Calculated properties

ωB97M-V/SMD//B3LYP-D4 run on the aqueous reaction HF + Si(OH)3(Si(SiH3)3) → SiF(OH)3 + SiH(SiH3)3, undissociated molecules at 1 mol/L in pure water, no explicit solvent (remark: checked against only a few measurements; the continuum hydrates HF too weakly) finished: Gibbs free energy change for the reaction at 25 °C = -147.4 kJ mol⁻¹, electronic energy of reaction = -132.7 kJ mol⁻¹
DLPNO-CCSD(T)/CBS//B3LYP-D4 plus ωB97M-V/SMD solvation run on aqueous reaction with reactants NH2OH and SiH4 and products SiH3(ONH2) and H2, 1 mol dm⁻³ in pure water, undissociated forms, no explicit solvent (remark: checked against only a few measurements) finished: Gibbs free energy change for the reaction at 25 °C = -46.7 kJ mol⁻¹